{"compound": "Au₆MgGe", "space_group": "P4/mmm, tetragonal", "method": "DFT (r2SCAN)", "reflectance (450 nm) [%]": 54, "reflectance (550 nm) [%]": 66, "reflectance (633 nm) [%]": 71, "reflectance (650 nm) [%]": 72}
{"compound": "Mn₃Hf₃Ge₂Si", "space_group": "P-62m, hexagonal", "method": "DFT (r2SCAN)", "colour CIELAB (L*)": 77, "colour CIELAB (a*)": -1, "colour CIELAB (b*)": 8, "colour CIELAB (C*)": 8}
{"compound": "GaIrFe₄", "space_group": "P4/mmm, tetragonal", "method": "DFT (r2SCAN)", "electrons per atom (filled shells, Fe 3d)": 6.7, "band centre from the Fermi level (filled shells, Fe 3d) [eV]": -2.87, "electrons per atom (filled shells, Ir 5d)": 8.1, "band centre from the Fermi level (filled shells, Ir 5d) [eV]": -3.37, "electrons per atom (filled shells, Ga 4s)": 1.2, "band centre from the Fermi level (filled shells, Ga 4s) [eV]": -7.69}
{"compound": "NiTmSi₂", "space_group": "Cmcm, orthorhombic", "method": "DFT (r2SCAN)", "mean Bader charge (Tm) [e]": 1.64, "mean Bader charge (Ni) [e]": -1.06, "mean Bader charge (Si) [e]": -0.29}
{"compound": "In₃Pd₂La₂", "space_group": "C2/m, monoclinic", "method": "DFT (r2SCAN)", "width of hyperbolic range [eV]": 0.00, "mean interband ε2 from 800 to 2500 nm": 43}
{"compound": "SrMg6Ag4", "space_group": "P-6m2", "method": "DFT (r2SCAN)", "shear modulus [GPa]": 16.0, "Young's modulus [GPa]": 43.4, "Poisson ratio": 0.35, "density [g/cm³]": 4.54, "hydrostatic bulk modulus [GPa]": 49.8, "universal anisotropy index": 0.47}
{"compound": "Al₂Ba₅Ge₇", "space_group": "C2/m, monoclinic", "method": "DFT (r2SCAN)", "electrons per atom (filled shells, Ba 5p)": 6.0, "band centre from the Fermi level (filled shells, Ba 5p) [eV]": -14.01, "electrons per atom (filled shells, Al 3p)": 2.3, "band centre from the Fermi level (filled shells, Al 3p) [eV]": -3.73, "electrons per atom (filled shells, Ge 4s)": 1.5, "band centre from the Fermi level (filled shells, Ge 4s) [eV]": -8.29}
{"compound": "C10H14CdN4O4", "space_group": "P-1", "method": "r²SCAN+rVV10", "calculated least direct gap slope with log volume [eV]": 0.26, "hydrostatic bulk modulus [GPa]": 12.2}
{"compound": "VSc₃O", "space_group": "P4/mmm, tetragonal", "method": "DFT (r2SCAN)", "electrons per atom (filled shells, Sc 3d)": 1.8, "band centre from the Fermi level (filled shells, Sc 3d) [eV]": -1.64, "electrons per atom (filled shells, V 3d)": 3.8, "band centre from the Fermi level (filled shells, V 3d) [eV]": -1.31, "electrons per atom (filled shells, O 2p)": 5.0, "band centre from the Fermi level (filled shells, O 2p) [eV]": -6.75}
{"compound": "VZnF₅", "space_group": "C2/c, monoclinic", "method": "r²SCAN+U", "gap slope with pressure [meV/GPa]": -6.6, "calculated gap slope with log volume [eV]": 0.59, "calculated least direct gap slope with log volume [eV]": 0.50, "log moment slope with log volume": 0.08, "hydrostatic bulk modulus [GPa]": 89.0}
{"compound": "Al₂Ir₂NbTaLi₂", "space_group": "P-4m2, tetragonal", "method": "DFT (r2SCAN)", "cohesive energy with spin-orbit coupling [eV/atom]": 5.38}
{"compound": "AlMg₁₂Ca₁₆", "space_group": "Cm, monoclinic", "method": "DFT (r2SCAN)", "plasma frequency [eV]": 1.96, "rms Fermi velocity [×10⁵ m/s]": 2.44, "resistivity times mean free path [×10⁻¹⁶ Ω m²]": 34.2, "lowest plasma frequency [eV]": 1.84, "highest plasma frequency [eV]": 2.03, "resistivity times mean free path along best axis [×10⁻¹⁶ Ω m²]": 32.0}
{"compound": "Y2NiGa3", "space_group": "Pmm2", "method": "DFT (r2SCAN)", "electrons per atom (filled shells, Y 4d)": 2.1, "band centre from the Fermi level (filled shells, Y 4d) [eV]": -2.35, "electrons per atom (filled shells, Ni 3d)": 8.9, "band centre from the Fermi level (filled shells, Ni 3d) [eV]": -1.77, "electrons per atom (filled shells, Ga 4s)": 1.1, "band centre from the Fermi level (filled shells, Ga 4s) [eV]": -6.82}
{"compound": "spinel MgRh2O4", "space_group": "Fd-3m", "method": "DFT (r2SCAN)", "r2SCAN gap without the coupling [eV]": 1.59}
{"compound": "BeSiAsP", "space_group": "I2₁2₁2₁, orthorhombic", "method": "DFT (r2SCAN)", "field gradient Vzz (Be) [×10²¹ V/m²]": -0.059, "field gradient's asymmetry (Be)": 0.81, "quadrupole coupling size (Be) [MHz]": 0.075, "highest NQR line (Be) [MHz]": 0.041, "field gradient Vzz (Si) [×10²¹ V/m²]": 0.12, "field gradient's asymmetry (Si)": 0.90}
{"compound": "TeS", "space_group": "P1, triclinic", "method": "r²SCAN+rVV10 shifted to the HSE06 gap", "refractive index at long wavelengths": 3.38, "electronic permittivity": 11.4, "refractive index at 589 nm": 4.58, "birefringence at long wavelengths": 0.688, "birefringence at 589 nm": 0.986, "onset of direct absorption at 1 per μm [eV]": 1.82}